[r²SCAN] Zr4TiIn3 in I4/mmm, (100) surface, 10.8 Å film: specific surface energy = 1.5 J/m^2
[PET-OMat-S (machine-learned potential)] Ti12CuNi3 in I4/mmm: average volume per atom = 15 Å3/atom